First-principles data

NbTa (Cmmm) by DFT (PBEsol) => electronic density of states near the Fermi level (within about 0.2 eV) 1.382 states/eV per atom, average vF 5.438 10⁵ m/s
L12 MgAg3 (Pm-3m), (111) surface, 4.7 Å film by WC => electronic density of states near the Fermi level (within about 0.2 eV) 0.356 states/eV per atom